{"compound": "TiN(100) (clean surface)", "system": "reaction butanal → C4H7O* + H* (by C-H scission, on the surface's metal atoms), surface cell area 1.16 nm²", "method": "r2SCAN+rVV10", "remark": "this method missed its lab check on barriers", "activation barrier (from the adsorbed state) [eV]": 1.14, "transition-state energy (relative to the separated reactants) [eV]": -0.45}
{"compound": "Ru (0001), bare", "system": "reaction SiMe2(C2H4CF3)(NMe2) → C7H15F3NSi* + H* (by C-H scission; SiMe2(C2H4CF3)(NMe2) = (dimethylamino)dimethyl(3,3,3-trifluoropropyl)silane), surface cell area 1.01 nm²", "method": "r2SCAN+rVV10", "remark": "this method missed its lab check on barriers; crowded by its periodic images", "activation barrier (from the adsorbed state) [eV]": 0.31, "transition-state energy (relative to the separated reactants) [eV]": -1.33}
{"compound": "H-covered Si0.5Ge0.5(001)-2×1, strained to the lattice of Si (−2.0%)", "system": "reaction GeH4(g) + H* → GeH3* + H2(g) (exchange with a surface group; the molecule's Ge atom gives one of its own H atoms to the leaving group, and takes the surface's) at a surface Si atom, 2.36 nm² cell", "method": "HSE06-D3(BJ)//r2SCAN+rVV10", "remark": "not checked against measurements; a lower path may exist; one random arrangement of the alloy", "activation barrier (from the adsorbed state) [eV]": 2.16, "transition-state energy (relative to the separated reactants) [eV]": 1.84, "reverse barrier (from the adsorbed products) [eV]": 2.32, "overall barrier (largest rise from any state to a later one, desorption included) [eV]": 2.16}
{"compound": "adsorbate-free CoSi₂ (111) facet ending in a Si–Co–Si sandwich", "system": "etch step NF3(g) → F (on 1 Si) + NF2 (near the surface, with no covalent bond to it) (NF3 breaking its N-F bond), 1.10 nm² supercell", "method": "r2SCAN+rVV10", "remark": "not checked against measurements; the path was followed in a higher electronic state", "activation barrier (from the adsorbed state) [eV]": 0.28, "transition-state energy (relative to the separated reactants) [eV]": 0.12, "reverse barrier [eV]": 2.62, "overall barrier (largest rise from any state to a later one) [eV]": 0.28}